{"compound": "Ta2VCr3", "space_group": "R-3m", "method": "r2SCAN meta-GGA", "real part ε1 of the complex permittivity for 633 nm light": 12, "optical dielectric constant (imaginary part, 633 nm)": 47}
{"compound": "Sr2Pd2Ga", "space_group": "C2/c", "method": "r2SCAN meta-GGA", "real part ε1 of the complex permittivity for 633 nm light": -6.9, "optical dielectric constant (imaginary part, 633 nm)": 14}
{"compound": "GdNi4B", "space_group": "P6/mmm", "method": "r2SCAN meta-GGA", "real part ε1 of the complex permittivity for 633 nm light": -4.7, "optical dielectric constant (imaginary part, 633 nm)": 25}
{"compound": "Mg2Pd4SnBi", "space_group": "R-3m", "method": "r2SCAN meta-GGA", "real part ε1 of the complex permittivity for 633 nm light": -0.64, "optical dielectric constant (imaginary part, 633 nm)": 11}
{"compound": "SrIrIn5", "space_group": "P4/mmm", "method": "r2SCAN meta-GGA", "real part ε1 of the complex permittivity for 633 nm light": -7.0, "optical dielectric constant (imaginary part, 633 nm)": 22}
{"compound": "FeNi6Rh", "space_group": "P-6m2", "method": "r2SCAN meta-GGA", "real part ε1 of the complex permittivity for 633 nm light": -12, "optical dielectric constant (imaginary part, 633 nm)": 32}
{"compound": "Ni6GeAs", "space_group": "P4/mmm", "method": "r2SCAN meta-GGA", "real part ε1 of the complex permittivity for 633 nm light": -16, "optical dielectric constant (imaginary part, 633 nm)": 27}
{"compound": "TaNb2W", "space_group": "P4/mmm", "method": "r2SCAN meta-GGA", "real part ε1 of the complex permittivity for 633 nm light": -0.35, "optical dielectric constant (imaginary part, 633 nm)": 21}